ordered Ge1.5Sn1.5C (space group R3m) was studied in DFT-PBEsol, where its volume equals 20 Å³/atom.